transition-state theory on r2SCAN-D4//PBE0-D3(BJ) gives the gas-phase reaction Si(OtBu)4 → Si(OH)(OtBu)3 + Me2C=CH2 (remark: not checked against measurements) a common logarithm of the unimolecular rate coefficient in the high-pressure limit (s⁻¹), 200 °C of -8.8, a common logarithm of the unimolecular rate coefficient in the high-pressure limit (s⁻¹), 300 °C of -4.7 and a common logarithm of the unimolecular rate coefficient in the high-pressure limit (s⁻¹), 400 °C of -1.8.
transition-state theory on PBE0-D3(BJ) gives the gas-phase reaction BiH2Me → BiH + CH4 (remark: not checked against measurements; the products need a change of spin) a common logarithm of the unimolecular rate coefficient in the high-pressure limit (s⁻¹), 200 °C of -2.9, a common logarithm of the unimolecular rate coefficient in the high-pressure limit (s⁻¹), 300 °C of 0.0 and a common logarithm of the unimolecular rate coefficient in the high-pressure limit (s⁻¹), 400 °C of 2.0.
transition-state theory on r2SCAN-D4//PBE0-D3(BJ) gives the gas-phase reaction SiF3(OtBu) → SiF3(OH) + Me2C=CH2 (remark: not checked against measurements) a common logarithm of the unimolecular rate coefficient in the high-pressure limit (s⁻¹), 200 °C of -6.2, a common logarithm of the unimolecular rate coefficient in the high-pressure limit (s⁻¹), 300 °C of -2.6 and a common logarithm of the unimolecular rate coefficient in the high-pressure limit (s⁻¹), 400 °C of 0.0.
transition-state theory on ωB97M(2)//PBE0-D3(BJ) gives the gas-phase reaction SiCl3(NHiPr) → SiHCl3 + HN=CMe2 (remark: not checked against measurements) a common logarithm of the unimolecular rate coefficient in the high-pressure limit (s⁻¹), 200 °C of -19.1, a common logarithm of the unimolecular rate coefficient in the high-pressure limit (s⁻¹), 300 °C of -13.5 and a common logarithm of the unimolecular rate coefficient in the high-pressure limit (s⁻¹), 400 °C of -9.5.
transition-state theory on ωB97M(2)//PBE0-D3(BJ) gives the gas-phase reaction Ge(OiPr)4 → Ge(OH)(OiPr)3 + propene (remark: not checked against measurements) a common logarithm of the unimolecular rate coefficient in the high-pressure limit (s⁻¹), 200 °C of -13.1, a common logarithm of the unimolecular rate coefficient in the high-pressure limit (s⁻¹), 300 °C of -8.3 and a common logarithm of the unimolecular rate coefficient in the high-pressure limit (s⁻¹), 400 °C of -4.9.
transition-state theory on CCSD(T)//PBE0-D3(BJ) gives the gas-phase reaction Sb(NEt2)3 → Sb(NHEt)(NEt2)2 + C2H4 (remark: not checked against measurements) a common logarithm of the unimolecular rate coefficient in the high-pressure limit (s⁻¹), 200 °C of -15.6, a common logarithm of the unimolecular rate coefficient in the high-pressure limit (s⁻¹), 300 °C of -10.5 and a common logarithm of the unimolecular rate coefficient in the high-pressure limit (s⁻¹), 400 °C of -7.0.
transition-state theory on r2SCAN-D4//PBE0-D3(BJ) predicts that the gas-phase reaction InH2(iBu) → InH + isobutane (remark: not checked against measurements) has a common logarithm of the unimolecular rate coefficient in the high-pressure limit (s⁻¹), 200 °C of -7.4, a common logarithm of the unimolecular rate coefficient in the high-pressure limit (s⁻¹), 300 °C of -3.8 and a common logarithm of the unimolecular rate coefficient in the high-pressure limit (s⁻¹), 400 °C of -1.2.
transition-state theory on r2SCAN-D4//PBE0-D3(BJ) gives the gas-phase reaction SnH3Et → SnH4 + C2H4 (remark: not checked against measurements) a common logarithm of the unimolecular rate coefficient in the high-pressure limit (s⁻¹), 200 °C of -23.7, a common logarithm of the unimolecular rate coefficient in the high-pressure limit (s⁻¹), 300 °C of -17.3 and a common logarithm of the unimolecular rate coefficient in the high-pressure limit (s⁻¹), 400 °C of -12.7.
transition-state theory on PBE0-D3(BJ) gives the gas-phase reaction Mo(NEtMe)5 → MoH(NEtMe)4 + MeN=CHMe (remark: not checked against measurements) a common logarithm of the unimolecular rate coefficient in the high-pressure limit (s⁻¹), 200 °C of -2.0, a common logarithm of the unimolecular rate coefficient in the high-pressure limit (s⁻¹), 300 °C of 0.6 and a common logarithm of the unimolecular rate coefficient in the high-pressure limit (s⁻¹), 400 °C of 2.5.
transition-state theory on PBE0-D3(BJ) predicts that the gas-phase reaction SbH2(OEt) → SbH3 + MeCHO (remark: not checked against measurements) has a common logarithm of the unimolecular rate coefficient in the high-pressure limit (s⁻¹), 200 °C of -10.5, a common logarithm of the unimolecular rate coefficient in the high-pressure limit (s⁻¹), 300 °C of -6.3 and a common logarithm of the unimolecular rate coefficient in the high-pressure limit (s⁻¹), 400 °C of -3.3.
transition-state theory on ωB97M(2)//PBE0-D3(BJ) gives the gas-phase reaction S(OiPr)2 → SH(OiPr) + Me2CO (remark: not checked against measurements) a common logarithm of the unimolecular rate coefficient in the high-pressure limit (s⁻¹), 200 °C of -10.8, a common logarithm of the unimolecular rate coefficient in the high-pressure limit (s⁻¹), 300 °C of -6.5 and a common logarithm of the unimolecular rate coefficient in the high-pressure limit (s⁻¹), 400 °C of -3.5.
transition-state theory on ωB97M(2)//PBE0-D3(BJ) gives the gas-phase reaction SiH3Ph → SiH2 + C6H6 (remark: not checked against measurements) a common logarithm of the unimolecular rate coefficient in the high-pressure limit (s⁻¹), 200 °C of -18.0, a common logarithm of the unimolecular rate coefficient in the high-pressure limit (s⁻¹), 300 °C of -12.4 and a common logarithm of the unimolecular rate coefficient in the high-pressure limit (s⁻¹), 400 °C of -8.4.